Calculated properties

formula & symmetry & functional & WGP extinction ratio at λ = 365 nm [dB] & WGP transmittance T at λ = 365 nm [%] \\
\hline
Zr7Ti2O9 & P-62m & Meep, on r2SCAN+U & 25.2 & 66 \\
PrW2Si2C & P4/mmm & Meep, on r2SCAN & 38.0 & 63 \\